crystal & case & functional & remark & mean O-Pt ICOHP (added O bonded to 3 Pt) [eV] & mean O-Pt bond order ICOBI (added O bonded to 3 Pt) \\
\hline
O/Pt(111) with 30.0 O atoms nm⁻² adsorbed on the originally clean surface & simulation cell with a 0.80 nm² cross-section parallel to the surface & r2SCAN+rVV10 & a rebuilt layer, which a real surface needn't reach; from a provisional projection; r2SCAN+rVV10's magnetism here may be an artefact & -3.21 & 0.46 \\